Calculated properties

Within HSE06, TcNa₂RbO₄ (space group I4̄) is found to have a density of 3.550 g/cm3, a nearest-neighbor distance averaged over all atoms of 2.062 Å, a lattice parameter along the a axis of 5.614 Å, a unit-cell parameter c of 8.709 Å and an average Tc-site bond length (4 nearest neighbors) of 1.796 Å.
CrVB₂ (space group Amm2) was studied in r2SCAN, where its density equals 6.019 g/cm3, its nearest-neighbor distance averaged over all atoms equals 1.981 Å, its lattice parameter along the a axis equals 2.927 Å, its length of lattice vector b equals 2.973 Å, its unit-cell parameter c equals 7.896 Å and its average Cr-site bond length (7 nearest neighbors) equals 2.212 Å.
Within PBEsol, IrNi4Ag3 (space group P3m1) is found to have a density of 11.67 g/cm3, a nearest-neighbor distance averaged over all atoms of 2.530 Å, a lattice parameter along the a axis of 2.681 Å, a unit-cell parameter c of 17.16 Å and an average Ni-site bond length (12 nearest neighbors) of 2.574 Å.
Zn₅SrTe₆ (space group C2/m) was studied in r2SCAN, where its density equals 5.948 g/cm3, its nearest-neighbor distance averaged over all atoms equals 2.737 Å, its lattice parameter along the a axis equals 7.321 Å, its length of lattice vector b equals 12.88 Å, its unit-cell parameter c equals 7.325 Å and its β (conventional cell) equals 107.4 °.
Within r2SCAN, Ga₆BAs₇ (space group R3m) is found to have a density of 5.260 g/cm3, a nearest-neighbor distance averaged over all atoms of 2.369 Å, a lattice parameter along the a axis of 3.930 Å, a unit-cell parameter c of 67.52 Å and an average Ga-site bond length (4 nearest neighbors) of 2.430 Å.
ordered Hf₀.₇₅Ti₀.₂₅S₁.₂₅Se₀.₇₅ (space group P3m1) was studied in r2SCAN+D3(BJ), where its density equals 6.032 g/cm3, its nearest-neighbor distance averaged over all atoms equals 2.549 Å, its lattice parameter along the a axis equals 3.619 Å, its unit-cell parameter c equals 23.81 Å and its average Ti-site bond length (6 nearest neighbors) equals 2.565 Å.
Fe3CoNi12 (space group P4/mmm) was studied in r2SCAN, where its density equals 8.930 g/cm3, its nearest-neighbor distance averaged over all atoms equals 2.479 Å, its lattice parameter along the a axis equals 3.512 Å, its unit-cell parameter c equals 14.03 Å and its average Fe-site bond length (12 nearest neighbors) equals 2.483 Å.
Within r2SCAN, Bi₃Sb₂Se (space group Immm) is found to have a density of 8.500 g/cm3, a nearest-neighbor distance averaged over all atoms of 3.121 Å, a lattice parameter along the a axis of 4.505 Å, a length of lattice vector b of 6.295 Å, a unit-cell parameter c of 13.08 Å and an average Bi-site bond length (6 nearest neighbors) of 3.139 Å.
MgSc₂Se₄ (magnesium scandium selenide) (space group I4̄) was studied in HSE06, where its density equals 3.418 g/cm3, its nearest-neighbor distance averaged over all atoms equals 2.571 Å, its lattice parameter along the a axis equals 5.930 Å, its unit-cell parameter c equals 11.88 Å and its average Sc-site bond length (4 nearest neighbors) equals 2.570 Å.
Within r2SCAN, CoAu6In2 (space group C2/m) is found to have a density of 15.23 g/cm3, a nearest-neighbor distance averaged over all atoms of 2.812 Å, a lattice parameter along the a axis of 9.476 Å, a length of lattice vector b of 3.963 Å, a unit-cell parameter c of 9.041 Å and a β (conventional cell) of 109.2 °.
CuW₉ (space group Cmmm) was studied in r2SCAN, where its density equals 18.29 g/cm3, its nearest-neighbor distance averaged over all atoms equals 2.695 Å, its lattice parameter along the a axis equals 3.184 Å, its length of lattice vector b equals 4.431 Å, its unit-cell parameter c equals 22.12 Å and its average W-site bond length (14 nearest neighbors) equals 2.914 Å.
NiTa₂O₆ (nickel tantalate) (space group P4̄2₁m) was studied in r2SCAN, where its density equals 8.376 g/cm3, its nearest-neighbor distance averaged over all atoms equals 1.922 Å, its lattice parameter along the a axis equals 4.716 Å and its unit-cell parameter c equals 9.209 Å.
Within PBEsol, In₃B₅P₆As₂ (space group R3m) is found to have a density of 4.797 g/cm3, a nearest-neighbor distance averaged over all atoms of 2.201 Å, a lattice parameter along the a axis of 3.204 Å, a unit-cell parameter c of 85.74 Å and an average B-site bond length (4 nearest neighbors) of 1.975 Å.
CH₄N₂Te (space group Pnma) was studied in HSE06+D3, where its density equals 2.526 g/cm3, its nearest-neighbor distance averaged over all atoms equals 1.189 Å, its lattice parameter along the a axis equals 8.260 Å, its length of lattice vector b equals 9.145 Å, its unit-cell parameter c equals 5.977 Å and its average Te-site bond length (first coordination sphere) equals 2.097 Å.
Cu5RuAl6 (space group Cmmm) was studied in r2SCAN, where its density equals 6.205 g/cm3, its nearest-neighbor distance averaged over all atoms equals 2.527 Å, its lattice parameter along the a axis equals 4.177 Å, its length of lattice vector b equals 12.64 Å, its unit-cell parameter c equals 5.885 Å and its average Cu-site bond length (8 nearest neighbors) equals 2.563 Å.
SnCdSTe (space group P1) was studied in PBEsol, where its density equals 6.477 g/cm3, its nearest-neighbor distance averaged over all atoms equals 2.821 Å, its lattice parameter along the a axis equals 8.226 Å, its length of lattice vector b equals 8.227 Å and its unit-cell parameter c equals 8.249 Å.